1. CmCl3 in P63/m, (0001) surface, 6.2 Å film: HSE06 hybrid DFT calculated band gap 4.68 eV
2. rhombohedral Pt3Ni4 in R-3m, (11-20) facet, film thickness 5.3 Å: r2SCAN meta-GGA work function 4.89 eV
3. rhombohedral Pb4SnSeTe4 in R-3m: DSH calculated widest gap near the Fermi level 0.703 eV, calculated gap between filled and empty levels 0.703 eV
4. hexagonal ScVB4 in P6/mmm: PET-OMAD-S (machine-learned potential) formation energy -0.87 eV/atom
5. orthorhombic SrLaSi3 in Cmcm, (1 0 0) facet, film thickness 9.0 Å: r2SCAN meta-GGA mean distance to the nearest neighbour 2.685 Å, distance between the film's outermost nuclei 7.534 Å, shortest distance between two atoms 2.304 Å
6. rhombohedral Al5P2As2Sb in R3m, (11-20) facet, film thickness 6.0 Å: DFT (PBEsol) surface energy 0.81 J/m2
7. Ca2LaAg2Ge2 in R-3m, (11-20) surface, 4.6 Å film: r2SCAN+SOC (remark: doubtful: it includes the strain energy of another functional's geometry) surface energy 0.75 J/m2
8. rhombohedral TiTaC in R3m, Zr_{Ta} (site 1 of 2), 1 out of 8: r2SCAN-L (remark: doubtful: it includes the strain energy of another functional's geometry) substitution energy -0.07 eV
9. PtCoO2 in R-3m, Al substituting for Pt, 1 in 7: r2SCAN meta-GGA substitution energy -2.85 eV
10. SnSi5C4Ge2 in Pmm2, neutral Si vacancy (site 5 of 5), 48-atom cell: HSE06 hybrid DFT density of states within about 0.4 eV of the Fermi level 0.063 states/eV per atom
11. ZnCuBa2O4 in P4/mmm, B replacing Zn, 1 in 4: HSE06 hybrid DFT density of states within about 0.4 eV of the Fermi level 0.066 states/eV per atom
12. tetragonal RhPdBi4 in P4/mmm: PET-OMat-S (machine-learned potential) bulk modulus 85 GPa
13. tetragonal Ru3GeSi2 in P4/mmm: PET-MAD-S 1.6 (machine-learned potential) bulk modulus 218 GPa
14. monoclinic CsBe2I5 in C2, Te_{I} (site 1 of 3), 1 out of 20: r2SCAN meta-GGA calculated widest gap near the Fermi level 3.440 eV, calculated gap between filled and empty levels 0.743 eV
15. tetragonal silver gallium sulfide: HISS calculated widest gap near the Fermi level 2.891 eV, calculated gap between filled and empty levels 2.891 eV; vs lab value: band gap = 2.62 eV (298 K)
16. tetragonal BaAg4Sb2 in P42/mnm: PET-OMAD-S (machine-learned potential) bulk modulus 62 GPa
17. TiNbVIr in F-43m, (110) surface, 10.9 Å film: HSE12s density of states within about 0.2 eV of the Fermi level 0.641 states/eV per atom
18. RaMg2S3 in Immm, (010) surface, 5.2 Å film: HSE06 hybrid DFT ionization energy 5.95 eV
19. 4H-silver iodide in P63mc: optPBE-vdW calculated smallest direct gap 1.541 eV; vs lab value: AgI (wurtzite, P63mc): band gap = 2.8 eV (300 K)
20. monoclinic Hf2Sn3S9Se in Cm: r2SCAN+D3(BJ) (remark: doubtful) hole mass (harmonic mean over directions) 0.909 m_e
21. ZrTa8Nb2 in C2/m, (001) surface, 7.1 Å film: DFT (PBEsol) surface energy 2.83 J/m2
22. NiAu4Cu2 in I4/mmm, neutral Ni vacancy, 28-atom cell, from the pure elements: PET-OMat-S (machine-learned potential) formation energy 0.49 eV
23. monoclinic RbTlIn2I3Cl in Pm: mBEEF volume 45.2 Å³/atom
24. ZrFePd4 in F-43m: DFT-LDA (remark: doubtful: it includes the strain energy of another functional's geometry) formation energy -0.16 eV/atom